Calculated properties

We ran r2SCAN+rVV10 on a substrate-free ZrO₂ film 5 cation layers thick, cut parallel to the (111) plane of the cubic Fm-3m crystal (at -3% biaxial strain, bare, held to its symmetry) (remark: this method missed its lab check; keeps its phase only while its symmetry is held) and found that its change from the bulk in the spacing between cation layers 1 and 2 (counted from the surface, mean of both faces) is -1.3 % and its change from the bulk in the spacing between cation layers 2 and 3 (counted from the surface, mean of both faces) is 0.3 %.